Compound  Space group  Case  Theory  Remark  Result
211 MAX phase Nb2AlC  -  -  r2SCAN+rVV10  -  average DOS within approximately ±0.2 eV of the Fermi level 0.365 states/eV per atom
Ca2InGaN2  P4mm  -  hybrid DFT (HSE06)  -  average DOS within approximately ±0.2 eV of the Fermi level 0.108 states/eV per atom
SmB5C  #99  (001)-plane biaxial strain: +0.5%  SCAN+rVV10  -  average DOS within approximately ±0.2 eV of the Fermi level 0.598 states/eV per atom; spin polarization near the Fermi level 80.83 %; maximum local spin moment 5.506 μ_B; E_strained − E_unstrained 0.647 meV per atom; average in-plane stress (tensile positive) 2.494 GPa
PtIrGeSi  #6  +1.5% equibiaxial strain in (010), other strain components zero  rev-vdW-DF2  -  average DOS within approximately ±0.2 eV of the Fermi level 0.171 states/eV per atom; E_strained − E_unstrained 8.650 meV per atom; average in-plane stress (tensile positive) 5.664 GPa
BaPtCdGa2  #119  -  BLYP  -  average DOS within approximately ±0.2 eV of the Fermi level 0.533 states/eV per atom
IrNiGe2Si2  R-3m  -  TPSS  -  average DOS within approximately ±0.2 eV of the Fermi level 0.314 states/eV per atom
CaRu2BSi2  P4/mmm  -  hybrid DFT (HSE06)  -  average DOS within approximately ±0.2 eV of the Fermi level 0.253 states/eV per atom
Mn4FePtPd4  P4mm  -  PBEsol+SOC  not the ground state  average DOS within approximately ±0.2 eV of the Fermi level 0.514 states/eV per atom; maximum local spin moment 3.932 μ_B; maximum absolute m_orb over all atomic sites 0.087 μ_B
Mn3CoSn4  #123  -  DFT-PBEsol  -  average DOS within approximately ±0.2 eV of the Fermi level 0.665 states/eV per atom; spin polarization near the Fermi level -20.71 %; maximum local spin moment 3.154 μ_B
MoPt3Cu2  #123  -  DFT-PBEsol  -  average DOS within approximately ±0.2 eV of the Fermi level 0.592 states/eV per atom
Mn2NiSi  #139  -  vdW-DF  -  average DOS within approximately ±0.2 eV of the Fermi level 0.750 states/eV per atom; spin polarization near the Fermi level 30.49 %; maximum local spin moment 2.616 μ_B
RhSn  #166  -  BEEF-vdW  -  average DOS within approximately ±0.2 eV of the Fermi level 0.475 states/eV per atom; mean magnitude of the group velocity on the Fermi surface 6.888 10⁵ m/s; energy relative to the P213 phase 173.8 meV per atom